Simulation summary

Compound  Method  Shortest adsorbate-surface Co-Co bond length [Å]  Shortest C–Co bond length between adsorbate and surface [Å]  Co–O bond length in the adsorbate [Å]  C–O bond length in the adsorbate [Å]
Co(CO)* on Co(0001)  rev-vdW-DF2  2.25  1.88  2.08  1.25